{"formula": "the gas-phase dissociative ionization e⁻ + Nb(OEt)2 → Nb(OEt)⁺ + OEt + 2 e⁻", "xc": "ωB97M-V//ωB97X-D3(BJ)", "remark": "not checked against measurements; a structure keeps a stray imaginary mode", "thermochemical onset at 0 K [eV]": 11.06}